| compound | space group | case | functional | remark | isotropic ¹⁷O hyperfine coupling a [MHz] | axial ¹⁷O hyperfine coupling b (A∥ = a + 2b) [MHz] | quadrupole coupling eQVzz/h of ¹⁷O [MHz] | net spin on the atom (in its Voronoi cell) [electrons] |
|---|---|---|---|---|---|---|---|---|
| HfO2 | Pca21 | La on Hf's site, charge +1, spin 1, about C1 symmetry, nucleus: O with 1 O at 2.08 Å and 4 Hf at 2.20 to 2.30 Å, 6.36 Å from the atom with the most spin | DD-PBE0 on HSE06 geometries | a lower, rearranged state exists; the defect's images may have set the spin's place; the electron may be partly the host's own | -32.6 | -31.5 | -6.12 | 0.383 |